Experimentally, unstrained Se (P3121) has a band gap of 1.8 eV (298 K). At the HSE06@PBE level, trigonal Se (-1% uniaxial strain along [0001]) shows a calculated band gap of 1.1 eV.